## PtS in P42/m, S 2p core level, reference: 2H-TaS2, in space group 194
r²SCAN results
binding energy relative to the valence band maximum: 162.48 eV
binding energy shift ΔE_B: 1.67 eV
initial-state shift: 1.61 eV
final-state screening contribution to the chemical shift: 0.06 eV

## ZnTe in F-43m, Te 3d core level, reference: NiTe2, in space group 164
r²SCAN results
binding energy relative to the valence band maximum: 572.35 eV
binding energy shift ΔE_B: -0.27 eV
initial-state shift: -1.28 eV
final-state screening contribution to the chemical shift: 1.01 eV

## trigonal Ge₂Sb₂Te₅, Sb 3d5/2
HSE results
binding energy relative to the valence band maximum: 526.18 eV

## CdP₂ in Pna2₁, Cd 3d, reference: cadmium, in space group 194
r²SCAN results
binding energy relative to the valence band maximum: 404.49 eV
binding energy shift ΔE_B: -0.71 eV
initial-state shift: -1.31 eV
final-state screening contribution to the chemical shift: 0.59 eV

## Sr₂Cu₃O₅ in Cmmm, Cu 2p3/2
HSE results
binding energy relative to the valence band maximum: 929.75 eV

## hexagonal BaAl2O4 in P63, Ba 3d core level, reference: barium, in space group 229
r²SCAN results
binding energy relative to the valence band maximum: 778.34 eV
binding energy shift ΔE_B: -2.16 eV
initial-state shift: -4.47 eV
final-state screening contribution to the chemical shift: 2.31 eV

## cubic BaZrO3 in Pm-3m, Zr 3d5/2 core level
HSE results
binding energy relative to the valence band maximum: 177.64 eV

## wolframite InTaO4 in P2/c, O 1s core level, reference: IrO2, in space group 136
r²SCAN results
binding energy relative to the valence band maximum: 527.90 eV
binding energy shift ΔE_B: -2.10 eV
initial-state shift: -3.59 eV
final-state screening contribution to the chemical shift: 1.49 eV

## orthorhombic Bi₂SiO₅ in Cmc2₁, Si 2p, reference: silicon, in space group 227
r²SCAN results
binding energy relative to the valence band maximum: 99.95 eV
binding energy shift ΔE_B: 1.16 eV
initial-state shift: -0.71 eV
final-state screening contribution to the chemical shift: 1.86 eV

## Ba₃GeO in Pnma, O 1s
HSE results
binding energy relative to the valence band maximum: 528.42 eV

## beta-Sr₂SiO₄ in P2₁/c, O 1s, reference: IrO2, in space group 136
r²SCAN results
binding energy relative to the valence band maximum: 528.41 eV
binding energy shift ΔE_B: -1.59 eV
initial-state shift: -3.97 eV
final-state screening contribution to the chemical shift: 2.38 eV

## KAs₄O₆Br in P6/mmm, O 1s
HSE results
binding energy relative to the valence band maximum: 528.86 eV

## BiCuOSe in P4/nmm, Bi 4f7/2 core level
HSE results
binding energy relative to the valence band maximum: 157.10 eV

## Ca₃MgO₄ in Pmmm, Ca 2p3/2
HSE results
binding energy relative to the valence band maximum: 342.06 eV

## Pb₃O₄ in P4₂/mbc, Pb 4f, reference: lead, in space group 225
r²SCAN results
binding energy relative to the valence band maximum: 136.32 eV
binding energy shift ΔE_B: -0.58 eV
initial-state shift: -1.99 eV
final-state screening contribution to the chemical shift: 1.41 eV

## delafossite LaCuO₂, O 1s, reference: IrO2, in space group 136
r²SCAN results
binding energy relative to the valence band maximum: 528.90 eV
binding energy shift ΔE_B: -1.10 eV
initial-state shift: -2.39 eV
final-state screening contribution to the chemical shift: 1.29 eV